Calculated properties

At the r²SCAN+rVV10 level, CdGa4Sb4S (space group R3m) (at 600 K) shows a frequency below which heat is carried (50%) of 36 cm-1 and a frequency below which heat is carried (90%) of 86 cm-1.
According to r2SCAN, praseodymium orthotantalate (space group P2_1/c) (at 600 K) has a frequency below which heat is carried (50%) of 69 cm-1 and a frequency below which heat is carried (90%) of 371 cm-1.
According to r2SCAN, Sr5Ga2N4 (space group Cmce) (at 300 K) has a frequency below which heat is carried (50%) of 43 cm-1 and a frequency below which heat is carried (90%) of 129 cm-1.
At the r²SCAN+rVV10 level, tetragonal TlInTe2 (space group I4/mcm) (at 300 K) shows a frequency below which heat is carried (50%) of 40 cm-1 and a frequency below which heat is carried (90%) of 155 cm-1.
According to r2SCAN, RhSn2 (space group I4/mcm) (at 300 K) has a frequency below which heat is carried (50%) of 57 cm-1 and a frequency below which heat is carried (90%) of 129 cm-1.
According to r²SCAN+rVV10, PdGeS3 (space group C2/m) (at 600 K) has a frequency below which heat is carried (50%) of 73 cm-1 and a frequency below which heat is carried (90%) of 143 cm-1.
According to r²SCAN+U, MnZrO3 (space group R3c) (at 600 K) has a frequency below which heat is carried (50%) of 69 cm-1 and a frequency below which heat is carried (90%) of 199 cm-1.
According to r2SCAN, ZnSnAsP (space group R3m) (at 300 K) has a frequency below which heat is carried (50%) of 45 cm-1 and a frequency below which heat is carried (90%) of 88 cm-1.